Simulation summary

Zr5RuSb3 (P63/mcm)
functional: r2SCAN+rVV10
theoretical density: 8.07 g/cm3
decomposition energy ΔE$_d$ (compound minus competing phases): 84 meV per atom
cohesive energy of the solid: 5.74 eV per atom
electronic density of states at the Fermi level N(E$_F$): 0.94 per eV per atom

MgPbGe$_2$O$_6$ (P-3)
functional: r2SCAN+rVV10
theoretical density: 6.35 g/cm3
decomposition energy ΔE$_d$ (compound minus competing phases): 13 meV per atom
cohesive energy of the solid: 5.05 eV per atom

Re$_2$TaSiN$_2$ (P-3m1)
functional: r²SCAN
theoretical density: 13.18 g/cm3
decomposition energy ΔE$_d$ (compound minus competing phases): 274 meV per atom
cohesive energy of the solid: 6.80 eV per atom
electronic density of states at the Fermi level N(E$_F$): 0.38 per eV per atom

Sc$_2$CaSi$_2$ (I4/mmm)
functional: r²SCAN
theoretical density: 2.73 g/cm3
cohesive energy of the solid: 4.44 eV per atom
electronic density of states at the Fermi level N(E$_F$): 0.63 per eV per atom

α-lead dioxide
functional: r²SCAN
theoretical density: 9.66 g/cm3
decomposition energy ΔE$_d$ (compound minus competing phases): -44 meV per atom
cohesive energy of the solid: 3.80 eV per atom
measured: density 9530 kg/m³ (α); PbO2 (P42/mnm): cohesive energy 970.7 kJ/mol, or 3.354 eV per atom (standard enthalpy of atomisation at 298 K)

RhTiGe (P-62m)
functional: r²SCAN
theoretical density: 8.20 g/cm3
decomposition energy ΔE$_d$ (compound minus competing phases): 21 meV per atom
cohesive energy of the solid: 5.47 eV per atom
electronic density of states at the Fermi level N(E$_F$): 0.84 per eV per atom

MnBrCl (P2$_1$2$_1$2$_1$)
functional: r2SCAN+U+rVV10
theoretical density: 3.88 g/cm3
decomposition energy ΔE$_d$ (compound minus competing phases): 31 meV per atom

Ir$_3$OsNi$_2$Hf$_2$ (Cmmm)
functional: r²SCAN
theoretical density: 17.72 g/cm3
decomposition energy ΔE$_d$ (compound minus competing phases): 69 meV per atom
cohesive energy of the solid: 7.03 eV per atom
electronic density of states at the Fermi level N(E$_F$): 0.58 per eV per atom

HAsO3 (Cm)
functional: r²SCAN
theoretical density: 4.24 g/cm3
decomposition energy ΔE$_d$ (compound minus competing phases): 41 meV per atom
cohesive energy of the solid: 3.88 eV per atom

TiCoSr$_2$O$_6$ (Fm-3m)
functional: r2SCAN+U
theoretical density: 5.59 g/cm3
decomposition energy ΔE$_d$ (compound minus competing phases): 38 meV per atom

In$_8$IrLu$_2$ (P4/mmm), non-spin-polarized
functional: r²SCAN
theoretical density: 9.61 g/cm3
cohesive energy of the solid: 3.60 eV per atom
electronic density of states at the Fermi level N(E$_F$): 0.38 per eV per atom

Re$_4$Ni$_3$O$_{12}$ (Im-3)
functional: PBE
theoretical density: 9.16 g/cm3
decomposition energy ΔE$_d$ (compound minus competing phases): 223 meV per atom
cohesive energy of the solid: 5.56 eV per atom
electronic density of states at the Fermi level N(E$_F$): 0.55 per eV per atom

Sr2Zn2O(BO3)2 (P-3)
functional: r2SCAN+rVV10
theoretical density: 4.26 g/cm3
decomposition energy ΔE$_d$ (compound minus competing phases): 309 meV per atom
cohesive energy of the solid: 5.40 eV per atom

thallium(I) iodate (R3m)
functional: r2SCAN+rVV10
theoretical density: 7.08 g/cm3
decomposition energy ΔE$_d$ (compound minus competing phases): -3 meV per atom
cohesive energy of the solid: 3.08 eV per atom
measured: density 6.8 g/cm³ (trigonal)

CuAu-ordered copper aluminum diselenide
functional: r²SCAN
theoretical density: 4.78 g/cm3
decomposition energy ΔE$_d$ (compound minus competing phases): 12 meV per atom
cohesive energy of the solid: 3.88 eV per atom
measured: CuAlSe2 (chalcopyrite, I-42d): density 4.7 g/cm³

YRb$_3$F$_6$ (Fm-3m)
functional: r²SCAN
theoretical density: 3.49 g/cm3
decomposition energy ΔE$_d$ (compound minus competing phases): 57 meV per atom
cohesive energy of the solid: 4.67 eV per atom

A15 triniobium tin (Pm-3n)
functional: PBE
theoretical density: 8.77 g/cm3
cohesive energy of the solid: 6.21 eV per atom
electronic density of states at the Fermi level N(E$_F$): 1.91 per eV per atom
measured: density 8.91 g/cm³ (x-ray lattice parameters)

SnMgLi$_2$ (F-43m)
functional: PBE
theoretical density: 3.31 g/cm3
decomposition energy ΔE$_d$ (compound minus competing phases): -37 meV per atom
cohesive energy of the solid: 2.33 eV per atom
electronic density of states at the Fermi level N(E$_F$): 0.10 per eV per atom

cobalt dioxide (Pbcn)
functional: r2SCAN+rVV10
theoretical density: 6.06 g/cm3
decomposition energy ΔE$_d$ (compound minus competing phases): 17 meV per atom
cohesive energy of the solid: 4.73 eV per atom
electronic density of states at the Fermi level N(E$_F$): 0.18 per eV per atom

Pt$_5$Hf$_2$Sc$_2$U (Cmcm)
functional: r²SCAN
theoretical density: 14.25 g/cm3
decomposition energy ΔE$_d$ (compound minus competing phases): 32 meV per atom
cohesive energy of the solid: 6.62 eV per atom
electronic density of states at the Fermi level N(E$_F$): 0.83 per eV per atom

ScTaFe2 (Fm-3m)
functional: r2SCAN+rVV10
theoretical density: 9.96 g/cm3
decomposition energy ΔE$_d$ (compound minus competing phases): 122 meV per atom
cohesive energy of the solid: 5.60 eV per atom
electronic density of states at the Fermi level N(E$_F$): 0.10 per eV per atom

Sc6Ru2Al (Immm)
functional: r²SCAN
theoretical density: 4.45 g/cm3
decomposition energy ΔE$_d$ (compound minus competing phases): 40 meV per atom
cohesive energy of the solid: 4.90 eV per atom
electronic density of states at the Fermi level N(E$_F$): 0.75 per eV per atom

Li3V2O5 (P-1)
functional: r2SCAN+U
theoretical density: 3.87 g/cm3
decomposition energy ΔE$_d$ (compound minus competing phases): 25 meV per atom

Pt$_2$La$_2$H (Amm2), non-spin-polarized
functional: r²SCAN
theoretical density: 10.80 g/cm3
cohesive energy of the solid: 5.36 eV per atom
electronic density of states at the Fermi level N(E$_F$): 0.395 per eV per atom